Calculations on HfO2 containing four-coordinated fluorine next to titanium at a relative chemical potential Δμ(O) of −4.5 eV with VASP (PBEsol, Makov-Payne) (remark: Fermi level 2 eV below the conduction edge) yield an energy cost of forming the defect of -1.52 eV.